Computed values

Q: What does r²SCAN give for ideal, defect-free fcc Cu (stretched perpendicular to the (22-1) plane at 0 K, zero lateral and shear strain, smallest unit cell, which cannot slip, positive values tensile)?
A: The tensile stress at 0% strain is 0.1 GPa, the tensile stress at 3% strain is 6.7 GPa, the tensile stress at 6% strain is 12.1 GPa, the tensile stress at 9% strain is 16.3 GPa, the tensile stress at 12% strain is 19.3 GPa and the tensile stress at 15% strain is 21.3 GPa.